{"compound": "AlB2N3", "space_group": "R32, rhombohedral", "method": "SevenNet-0 (machine-learned potential)", "remark": "doubtful: it includes the strain energy of another functional's geometry", "ΔHf [eV atom⁻¹]": -0.9}